Computed values

pristine Ir(111), P atom (bonded to 3 H, and to Ir of the surface) of intact adsorbed PH3, adsorbate coverage of 0.98 per nm²; r2SCAN on r2SCAN+rVV10 geometries (remark: at best metastable, as a reacted form is lower); net Bader charge of the phosphorus atom in the ground state: 1.76 e; Bader charge of P with the core hole (hole charge included): 0.34 e; adsorbate Bader electron gain in the core-hole state (overstates charge transfer): 0.80
zinc-blende InP [F-43m], complex formed by a hydrogen interstitial defect and a phosphorus monovacancy, in the q = 0 charge state; DFT-r2SCAN (remark: the vacancy's electrons may be shared out unevenly); Bader charge of one P atom 4.7 Å from the defect center: -0.82 e; In Bader charge averaged over 2 atoms located 5.6 Å from the center of the defect: 0.81 e
W [Im-3m], P_W at the unstable stacking fault along the 1/2[1-11] slip path on (110); DFT-r2SCAN; net atomic charge of P from Bader analysis, site nearest the fault plane: -0.98 e; d_min(P–X) at the site nearest the fault plane, X = any neighboring atom: 2.61 Å; phosphorus Bader net charge away from the fault (bulk-like site): -0.93 e; shortest interatomic distance to P at a site far from the fault: 2.714 Å; relaxation volume far from the fault: -4.0 Å³
low quartz (SiO2), complex formed by a substitutional sulfur impurity at the oxygen site and a substitutional phosphorus impurity at the silicon site, charge +1, atom: P with 3 O at 1.53 to 1.55 Å and 1 S at 2.00 Å, part of the defect; DFT-r2SCAN; net Bader charge on P in the ground state: 3.30 e